Simulation summary

[HSEsol] BeNaAs in P63/mmc, (11-20) surface plane, film 7.6 angstroms in thickness: electron affinity = 2.77 eV